Computed values

Q: What does vdW-DF3-opt1 give for the (0 0 1) surface of TaCu in P4/nmm, no. 129 (15.1 Å film) (remark: doubtful: it includes the strain energy of another functional's geometry)?
A: The surface energy per unit area is 3.38 J m⁻².

Task: estimate the HISS result for the (100) surface of PbHg4Se5 in Imm2 (8.8 Å film) (remark: doubtful: it includes the strain energy of another functional's geometry).
Answer: surface energy per unit area 0.17 J m⁻²